Computed values

When Mo(NMe2)4 adsorbed on α-cristobalite SiO2(101) with 2.4 OSiMe3 and 2.4 OH per nm² (molecular adsorption, coverage 0.61 nm⁻²) is calculated with r2SCAN+rVV10 (remark: one of several forms of this termination), the shortest nonbonded distance from N of the adsorbed species to H of the substrate surface is 2.41 Å and the maximum adsorption-induced Mo–N bond length change is 0.010 Å.